[SCAN+rVV10] CuAl3As2Te2 [P-4m2, No. 115]: average volume per atom = 24.7 A^3/atom
[MACE-MPA-0 (machine-learned potential)] Ba3SnO5 [P-43m]: average volume per atom = 21.4 A^3/atom
[r2SCAN+D3(BJ)] C30H20OTe [P-1, No. 2]: bulk elastic modulus = 10 GPa
[HSE06+BSE] CsB3S5 [P1, No. 1]: lowest direct exciton binding energy = 1.037 eV, optical gap (lowest bright exciton) = 2.834 eV